* gas-phase reaction CF3CHO → CF3CO + H: ωB97M-V//PBE0-D3(BJ) (remark: not checked against measurements) ΔrH(298 K) 384.6 kJ/mol
* gas-phase reaction Ru(acac)3 + H2 → RuH(acac)2 + Hacac, acac: acetylacetonato: ωB97M(2)//PBE0-D3(BJ) (remark: not checked against measurements) ΔH_rxn at 298 K 117.3 kJ/mol
* gas-phase silylation reaction Mo(N(CH₃)₂)4 + SiH₄ → Mo(N(CH₃)₂)3(SiH₃) + HN(CH₃)₂: ωB97M-V//ωB97X-D3(BJ) (remark: not checked against measurements; a ground state's spin is unsure) ΔrH(298 K) 57.5 kJ/mol, molar Gibbs energy change on reaction at 100 °C and a pressure of 1 bar 32.7 kJ/mol, molar Gibbs energy change on reaction at 200 °C and a pressure of 1 bar 26.2 kJ/mol, molar Gibbs energy change on reaction at 300 °C and a pressure of 1 bar 19.7 kJ/mol, molar Gibbs energy change on reaction at 400 °C and a pressure of 1 bar 13.2 kJ/mol
* the gas-phase reaction TaBr5 + HF → TaFBr4 + HBr: ωB97M(2)//PBE0-D3(BJ) ΔH_rxn at 298 K -26.9 kJ/mol
* the gas-phase reaction AsMe3 + NH3 → AsMe2(NH2) + CH4: CCSD(T)//PBE0-D3(BJ) (remark: not checked against measurements) ΔH_rxn at 298 K -5.5 kJ/mol
* gas-phase abstraction Ru(Me-amd)2(CO)2 + H → Ru(CH3NC(CH2)NCH3)(Me-amd)(CO)2 + H2, Me-amd: N,N'-dimethylacetamidinate: r2SCAN-D4//ωB97X-D3(BJ) (remark: the same calculation in ωB97M-V missed its lab check on transition metals' reaction enthalpies) ΔrH(298 K) -57.0 kJ/mol
* gas-phase reaction Al(dmap)I2 → AlI2 + dmap, dmap: 1-dimethylamino-2-propoxide: RPBE//PBE0-D3(BJ) (remark: not checked against measurements) ΔrH(298 K) 433.3 kJ/mol
* gas-phase reaction AlH2(OtBu) → AlH2(OH) + Me2C=CH2: CCSD(T)//PBE0-D3(BJ) (remark: not checked against measurements) ΔH_rxn at 298 K 54.4 kJ/mol
* abstraction reaction BCl₃ + CH₃ → BCl₂ + CH₃Cl in the gas phase: CCSD(T)//ωB97X-D3(BJ) ΔrH(298 K) 146.4 kJ/mol
* gas-phase reaction Hf(OEt)4 → Hf(OH)(OEt)3 + C2H4: ωB97M(2)//PBE0-D3(BJ) (remark: not checked against measurements) ΔH_rxn at 298 K 64.3 kJ/mol
* gas-phase reaction TiH(OiPr)3 → Ti(OiPr)2 + iPrOH: CCSD(T)//PBE0-D3(BJ) (remark: not checked against measurements) ΔH_rxn at 298 K 295.9 kJ/mol
* the gas-phase abstraction WCl5 + SiH3 → WCl4 + SiH3Cl: r2SCAN-D4//ωB97X-D3(BJ) (remark: the same calculation in ωB97M-V missed its lab check on transition metals' reaction enthalpies; strong spin-orbit coupling is left out) ΔrH(298 K) -172.6 kJ/mol